{"compound": "Rh", "system": "vacancy-assisted diffusion of substitutional Ti on Rh sites, path: the lowest for long-range travel", "method": "PBEsol", "migration barrier Em [eV]": 1.95}
{"compound": "bare (110) face of tungsten", "system": "reaction [C4H10N]* + MoCl5 → Cl* + [C4H10N]MoCl4* at a full inhibitor layer of butylamine (bound by BuNH2 → C4H10N* + ½ H2; 6.1 per nm²), less one molecule per cell,, 1.48 nm² cell, gas at 10 Pa", "method": "transition-state theory on rev-vdW-DF2//r2SCAN+rVV10", "remark": "not checked against measurements; from a constrained structure, not a true saddle; the adsorbed precursor is ionized, so this holds only at about one per cell; the rate leaves out the wait in a deeper state, so may be far too fast; the top may be a constrained point on the way into the layer; with estimated vibrations", "Ea(from adsorbed state, 400 °C) in the Arrhenius rate law [eV]": 0.96, "log k (base 10, k in s⁻¹) for the surface reaction from the adsorbed state at 400 °C": 5.0}
{"compound": "the gas-phase reaction RuO4 + Si(NH2)(OSiH3)3 → RuO3(OSi(OSiH3)3)(NH2)", "system": "second reactant: a molecular model of an amino group on oxide; surface modeled: silicon oxynitride", "method": "PW6B95-D3(BJ)//ωB97X-D3(BJ) (ωB97X-V for some structures)", "remark": "not checked against measurements; one step's saddle wasn't found in DFT", "enthalpy of the singlet transition state for step 2 of 2 relative to the separated reactants at 298 K [kJ mol⁻¹]": 67.8}
{"compound": "gaseous SiH2Ph⁻", "system": "singlet, anion of: dihydrido(phenyl)silicon", "method": "ωB97X-D3(BJ)", "ZPVE [eV]": 2.855}
{"compound": "one ruthenium atom on an unsupported 1T-HfS2 monolayer with two sulfur vacancies, one on each side, at the closest possible distance", "system": "at the transition state for passing through", "method": "r2SCAN+rVV10", "remark": "the spin state depends on the k-mesh", "Hirshfeld atomic spin moment, Ru [Bohr magnetons]": 0.00, "total spin moment of the cell [Bohr magnetons]": 0}
{"compound": "Si(100) 2×1 with both atoms of every dimer bearing one Cl", "system": "etch step (*Ge)2(*SiCl)SiCl → the surface without it + SiCl2(g) (SiCl2 leaving, with its neighbour's Cl; Ge in place of two of the site's Si neighbours), 1.18 nm² cell", "method": "r2SCAN+rVV10", "remark": "not checked against measurements; for the first to leave a perfect terrace", "reaction energy with the adsorbed products as the final state [eV]": 4.65}
{"compound": "a 3-layer stack of WSi2N4 in AbBcBbA CaAbAaC AcCbCcA stacking", "system": "sites lettered from the bottom, anions in capitals", "method": "optB86b-vdW", "remark": "not checked against measurements", "VBM relative to the vacuum level above [eV]": -5.255, "conduction band edge Ec relative to the vacuum level on the upper side [eV]": -3.374}
{"compound": "SiClOH* → SiOH* + Cl* on the Si-terminated Mo3Si(110) surface", "method": "harmonic transition-state theory on r2SCAN+rVV10//rev-vdW-DF2", "remark": "the same calculation in rev-vdW-DF2 missed its lab check on barriers", "200 °C forward rate constant, log10(k/s⁻¹)": 8.4, "300 °C forward rate constant, log10(k/s⁻¹)": 9.3, "400 °C forward rate constant, log10(k/s⁻¹)": 9.9, "log10 of the reverse rate constant in s⁻¹ at 300 °C, per site at unit coverages": 9.4}
{"compound": "monoclinic HfO2", "space_group": "P21/c", "system": "C on O's site, charge +1, spin 1/2, on the O site with 3 Hf at a mean 2.08 Å, about C1 symmetry, nucleus: O with 4 Hf at 2.12 to 2.24 Å, 2.68 Å from the atom with the most spin", "method": "r2SCAN on HSE06 geometries", "electric quadrupole interaction constant eQV_zz/h of O-17 [MHz]": -0.83, "net spin within the atom's Voronoi cell [electrons]": 0.014}
{"compound": "In at the Cu/β-Si3N4 coincidence phase boundary, (111) plane of Cu against (0001) plane of β-Si3N4", "system": "one solute atom per 0.50 nm², matched at 9:1 surface cells, rotated by 0°, Si3N4 strained by -0.3% and -0.3%", "method": "PBEsol", "remark": "the same calculation in r2SCAN missed its lab check; an idealized interface, with no sites tried inside the Si3N4; the conductor would break within itself first; the fracture surfaces are metastable", "Rice-Wang strengthening energy per solute atom (positive = strengthening, negative = embrittling), solute remaining on the Cu surface [eV]": -0.94}
{"compound": "amorphous In-Ga oxide (In:Ga = 1:2)", "system": "O atom (neighbours Ga at 1.89 Å (which has 4 O), Ga at 1.95 Å (4 O), Ga at 2.11 Å (4 O), In at 2.38 Å (6 O); 2.81 Å from the defect) at an O vacancy (charge +1; the missing O was bonded to 2 In and 1 Ga; nearest metals Ga at 1.9 Å, In at 2.7 Å, Ga at 3.0 Å, Ga at 3.2 Å and In at 3.2 Å)", "method": "HSE06 on r2SCAN geometries", "remark": "not checked against measurements; a learned potential made the glass; it may ionize in a larger cell; this form is never the stable one in HSE06", "¹⁷O a_iso [MHz]": -91.0, "¹⁷O hyperfine principal value (smallest in magnitude) [MHz]": -79.0, "principal ¹⁷O hyperfine coupling constant of intermediate magnitude [MHz]": -80.0, "principal ¹⁷O hyperfine coupling constant of largest magnitude [MHz]": -114}
{"compound": "P21/c HfO2 containing clusters of neighboring substitutional Si atoms at an overall cation fraction of 12.5%", "system": "stress-free, Hf28Si4O64 cell", "method": "r2SCAN", "remark": "not checked against measurements; the monoclinic phase is strongly distorted", "⟨ε∞⟩": 4.43}
{"compound": "glassy InGaZnO4", "system": "O atom (bonded to 1 In and 2 Ga; 3.14 Å from the defect) at an O vacancy (charge +2; the missing O was bonded to 3 In and 1 Ga; nearest metals In at 2.2 Å, Ga at 2.4 Å, In at 2.4 Å, In at 2.6 Å and Ga at 3.4 Å)", "method": "LAK on r2SCAN geometries", "remark": "such values missed their lab check; a learned potential made the glass", "electric quadrupole coupling constant C_Q of the O-17 nucleus [MHz]": 3.47}
{"compound": "Mg-doped monoclinic Hf0.5Zr0.5O2 (P21/c) with Mg on 3.12% of cation sites and charge-compensating vacancies on 1.56% of O sites", "system": "clamped to the polar phase's (001) plane at +2% biaxial strain, in its own lowest orientation, one quasi-random Zr16Hf15MgO63 cell", "method": "PBEsol", "remark": "not checked against measurements", "εr^S (static, mean)": 19.0, "static permittivity normal to the film at fixed strain, with its long axis in the film's plane and its twofold axis in the film's plane": 21.5, "⟨ε∞⟩": 5.04, "minimum principal static dielectric constant (clamped, constant strain)": 16.1, "middle principal static relative permittivity at fixed strain": 19.4, "highest principal static relative permittivity at constant strain": 21.6}
{"compound": "fluorite CoSi2 Σ17 (1 -5 5)/(-7 -1 1) asymmetric 61.9° grain boundary doped with interstitial oxygen", "system": "site ranked 2 of 77 from the most stable by a learned potential, 0.99 solute atoms per nm²", "method": "r2SCAN", "remark": "may depend on the cell's size", "shortest O-Si contact [Å]": 1.73, "Voronoi cell volume of the O solute [Å³]": 12.4}
{"compound": "Cl2 on O-terminated TiN(111), with a full O layer occupying the next N layer's sites", "system": "coverage 1.08 per nm², reacted: split into 2 × Cl (on Ti), 1 Cl-Cl bond opened", "method": "r2SCAN+rVV10", "remark": "not checked against measurements; an idealized termination; other products may be lower", "energy change on reactive adsorption of the gas-phase molecule (negative if exothermic) [eV]": -3.56}